First-principles data

Crystal  Symmetry  System  Theory  Remark  Result
tetragonal AgCuAl2S4  I-42m, No. 121  under biaxial strain of +1.5% in the (001) plane, other dimensions fixed  HSE06 hybrid DFT  -  effective mass of electrons 0.24 mₑ
monoclinic VPtSe3Te  C2/m, No. 12  -  SOGGA  doubtful: it includes the strain energy of another functional's geometry  ΔE_f -0.38 eV per atom